Compound & Symmetry & System & Method & Remark & Result & experimental value \\
\hline
M'-gadolinium tantalate & - & - & r2SCAN & without LO-TO splitting & highest zone-center phonon 808 cm-1 & - \\
rhombohedral Y$_5$N$_3$P$_2$ & R$\bar{3}$m & - & LAK & - & density of states within about 0.2 eV of the Fermi level 0.105 states/eV per atom & - \\
tetragonal MgCd$_2$ZnS$_4$ & I$\bar{4}$ & - & PBE & - & density 3.878 g/cm³; mean distance to the nearest neighbour 2.430 Å; lattice constant a 5.754 Å; lattice constant c 11.45 Å; mean distance from the S site to its 4 nearest neighbours 2.490 Å & - \\
Hf2W2C3 & R-3m & +1% uniaxial strain along [0001] & PBEsol & - & density of states within about 0.2 eV of the Fermi level 0.470 states/eV per atom & - \\
tetragonal HfZr$_2$TiO$_8$ & I$\bar{4}$ & +1% biaxial strain in the (110) plane & PBE & - & computed smallest direct gap 3.437 eV & - \\
trigonal GaAlBi$_2$ & P3m1 & - & AM05 & - & density of states within about 0.2 eV of the Fermi level 0.043 states/eV per atom & - \\
tetragonal copper(II) sulfide & P4$_2$/mmc & - & PBE & - & lattice constant a 3.498 Å; lattice constant c 6.003 Å; density 4.323 g/cm³; mean distance to the nearest neighbour 2.305 Å; shortest distance from Cu to its first shell of neighbours 2.305 Å; longest distance from Cu to its first shell of neighbours 2.305 Å & CuS (covellite, P63/mmc): density 4.6 g/cm³ \\
tetragonal Re$_3$Mn$_3$In$_2$C$_2$ & P4mm & - & PBE & not the ground state & density of states within about 0.2 eV of the Fermi level 0.938 states/eV per atom; spin polarisation near the Fermi level -5.15 %; largest spin moment on one atom 2.401 μB & - \\
trigonal NbW$_3$S$_6$Se$_2$ & P3m1 & - & PBE+D3(BJ) & - & lattice constant a 3.221 Å; lattice constant c 24.36 Å; density 7.549 g/cm³; mean distance to the nearest neighbour 2.443 Å & - \\
rhombohedral PdPtNi$_2$ & R$\bar{3}$m & on the lattice of FePtNi2 & PBE & - & mean distance to the nearest neighbour 2.580 Å; mean distance from the Pd site to its 12 nearest neighbours 2.609 Å & - \\
perovskite-type Sc$_3$BIn & - & - & r2SCAN & - & bulk modulus 83 GPa & - \\
hexagonal InGaO$_3$ & P6$_3$/mmc & -0.8% biaxial strain in the (0001) plane & LDA & - & hole mass (harmonic mean over directions) 1.598 m_e; energy relative to the unstrained cell 1.507 meV/atom; mean in-plane stress, positive in tension -2.754 GPa & - \\
AuAlGa & F-43m & - & r2SCAN & - & formation energy -0.36 eV/atom & - \\
trigonal GaAl$_2$B$_3$N$_6$ & P3m1 & at 6 GPa & LDA & - & density of states within about 0.4 eV of the Fermi level 0.037 states/eV per atom & - \\
LaZnSn & Ima2 & - & PBEsol & - & volume 25.1 Å³/atom & - \\
monoclinic Sc$_3$In$_2$N$_5$ & C2/m & +1% uniaxial strain along [001] & PBEsol & - & computed smallest direct gap 1.298 eV & - \\
FeCoB2 & P21/m & - & PBEsol & - & shortest distance from Co to its first shell of neighbours 2.093 Å; longest distance from Co to its first shell of neighbours 2.115 Å & - \\
B2NP & P-4m2 & - & PW91 & - & lowest optical phonon at the zone centre (negative if imaginary) 411.9 cm⁻¹ & - \\
cubic NbW$_2$Al & Fm$\bar{3}$m & - & SevenNet-l3i5 (machine-learned potential) & - & volume 16.3 Å³/atom & - \\
orthorhombic TiWSi$_4$ & Amm2 & -2.4% uniaxial strain along [001] & PBEsol & - & computed band gap 0.00 eV & - \\
orthorhombic Au$_4$SSe & Amm2 & - & PBE & - & density 9.629 g/cm³; lattice constant b 4.633 Å; mean distance from the Au site to its first shell of neighbours 2.764 Å & - \\
tetragonal MnFeAs & P4/nmm & +3% uniaxial strain along [110], other dimensions held & PBE & - & density of states within about 0.4 eV of the Fermi level 0.745 states/eV per atom; largest spin moment on one atom 3.376 μB; energy relative to the unstrained cell 7.962 meV/atom; uniaxial stress, positive in tension 5.638 GPa & unstrained MnFeAs (tetragonal, P4/nmm): ordered moment 3.6 μB (for Mn, 290 K) \\
CuPt-ordered GaAlAs2 & R3m & - & GFN1-xTB (tight binding) & without LO-TO splitting & highest zone-center phonon 322 cm-1 & - \\
hexagonal Be$_2$LuN$_2$Cl & P$\bar{6}$m2 & - & MS2 & - & volume 11.2 Å³/atom & - \\